{"compound": "bare non-crystalline InGaZnO₄", "system": "surface Ga atom (bonded to 3 O, and to N of the adsorbate; 1.1 Å below the adsorbate-free surface's top heavy atom) beside the adsorbed product of the step Hf(NMe2)3* → Hf(NMe2)2* + NMe2* (earlier: Hf(NMe2)4 dissociates at its bond to NMe2), adsorbed at an areal density of 0.86/nm²", "method": "r²SCAN+rVV10", "remark": "one small patch, and a learned potential made the glass; the product may have lower forms", "minimum Ga–O bond length [Å]": 1.82, "largest bonded Ga–O distance [Å]": 1.92, "length of the Ga-N bond to the adsorbed species [Å]": 1.85}
{"compound": "beta-Ga₂O₃ (010) (clean surface)", "system": "surface Ga atom (bonded to 5 O, and to F of the adsorbate; 1.6 Å below the adsorbate-free surface's top heavy atom) beside reacted NF3 (split into NO (with O from the slab, with no bond to the surface) and 3 × F (on Ga)), adsorbed at an areal density of 0.73/nm²", "method": "r²SCAN+rVV10", "remark": "the surface is metastable, as it has a lower form; other products may be lower", "minimum Ga–O bond length [Å]": 1.90, "largest bonded Ga–O distance [Å]": 2.10, "length of the Ga-F bond to the adsorbed species [Å]": 2.18}